1. C₈H₁₄CoO₁₂ (space group P1̄): r2SCAN+U+rVV10 shifted to the HSE06 gap refractive index at 589 nm (at 37° from b) 1.51, refractive index at 589 nm (at 35° from a) 1.68, refractive index at 589 nm (at 35° from c) 1.98
2. C₇H₃Li₂NO₄ (space group C2/c): r2SCAN+rVV10 shifted to the HSE06 gap refractive index at 589 nm (at 52° from a) 1.50, refractive index at 589 nm (along b) 1.81, refractive index at 589 nm (at 33° from c) 1.86
3. Rb(O₂)₃ (space group C2/c): r2SCAN shifted to the HSE06 gap refractive index at 589 nm (perpendicular to the bc plane) 0.45, refractive index at 589 nm (along c) 1.38, refractive index at 589 nm (along b) 1.76
4. C14H14BrFO (space group P1): r2SCAN+rVV10 shifted to the HSE06 gap refractive index at 589 nm (at 52° from a) 1.62, refractive index at 589 nm (at 26° from c) 1.80, refractive index at 589 nm (at 35° from b) 2.01
5. RbKCeBr₆ (space group P3̄1c): r2SCAN+rVV10 shifted to the HSE06 gap refractive index at 589 nm (across c) 1.87, refractive index at 589 nm (along c) 1.88
6. Ag₂PdCl₂F₂ (space group Cmce): r2SCAN shifted to the HSE06 gap refractive index at 589 nm (along a) 2.10, refractive index at 589 nm (along b) 2.00, refractive index at 589 nm (along c) 2.05
7. Ba₂NpS₄ (space group Pbam): r2SCAN+rVV10 shifted to the HSE06 gap refractive index at 589 nm (along a) 2.31, refractive index at 589 nm (along b) 2.35, refractive index at 589 nm (along c) 2.46
8. BaCaVF₇ (space group P2₁/c): r2SCAN+U shifted to the HSE06 gap refractive index at 589 nm (at 21° from a) 1.52, refractive index at 589 nm (along b) 1.53, refractive index at 589 nm (at 23° from c) 1.54